silicon-I, C_{i}–F_{i} pair, lowest-energy configuration for each charge state
functional: HSE
change in defect formation energy at -1.5% volumetric strain under hydrostatic deformation, charge state 0: 145 meV
change in defect formation energy at +1.5% volumetric strain under hydrostatic deformation, charge state 0: -141 meV
ΔE_f at -2% biaxial strain in the (001) plane, lowest-energy defect orientation, q = 0: -60 meV
ΔE_f at +2% biaxial strain in the (001) plane, lowest-energy defect orientation, q = 0: -381 meV
formation energy at -1% strain under [110] uniaxial stress relative to the unstrained crystal, charge state 0, energetically most favourable orientation: -57 meV
formation energy at +1% strain under [110] uniaxial stress relative to the unstrained crystal, charge state 0, energetically most favourable orientation: -116 meV

monoclinic hafnia, N_{O}–Si_{Hf} pair, lowest-energy configuration for each charge state
functional: HSE
remark: not checked against measurements
change in defect formation energy at -1.5% volumetric strain under hydrostatic deformation, charge state +3, Fermi level at the VBM: -52 meV
change in defect formation energy at +1.5% volumetric strain under hydrostatic deformation, charge state +3, Fermi level at the VBM: 3 meV
change in defect formation energy at -2% biaxial strain in the (001) plane for charge state +3, with the Fermi level at the VBM: -91 meV
change in defect formation energy at +2% biaxial strain in the (001) plane for charge state +3, with the Fermi level at the VBM: -168 meV
change in defect formation energy at -1% strain under uniaxial stress along [100], charge state +3, Fermi level at the VBM: -3 meV
change in defect formation energy at +1% strain under uniaxial stress along [100], charge state +3, Fermi level at the VBM: -13 meV